zinc-blende AsGa, (V_As + Be_Ga) complex, charge -1, spin 1/2, about Cs symmetry, nucleus: Ga with 3 As at 2.49 Å, with the most spin by PBEsol on HSE06 geometries (remark: this charge is never the stable one; the isotropic part lacks core polarization) → isotropic ⁶⁹Ga hyperfine coupling a 1813 MHz, axial ⁶⁹Ga hyperfine coupling b (A∥ = a + 2b) 55.0 MHz
hexagonal GaN, (Mn_Ga + Li_Ga) complex, charge +1, spin 1/2, about Cs symmetry, nucleus: Ga with 4 N at 1.92 to 1.96 Å, 6.12 Å from the atom with the most spin, mean of 2 alike by DD-PBE0 on HSE06 geometries (remark: the ground state is unsure; may not be the lowest state of this charge; may be spin-contaminated; the isotropic part lacks core polarization) → isotropic ⁶⁹Ga hyperfine coupling a 89.6 MHz, axial ⁶⁹Ga hyperfine coupling b (A∥ = a + 2b) 0.51 MHz
beta-Ga2O3 [C2/m], Zn on Ga's site next to interstitial Li, charge +1, spin 1/2, on the Ga site with 4 O at a mean 1.84 Å, about C1 symmetry, nucleus: Ga with 4 O at 1.81 to 1.90 Å, 1.9 Å from the atom with the most spin by PBEsol on HSE06 geometries (remark: the isotropic part lacks core polarization) → isotropic ⁶⁹Ga hyperfine coupling a -46.9 MHz, axial ⁶⁹Ga hyperfine coupling b (A∥ = a + 2b) -1.26 MHz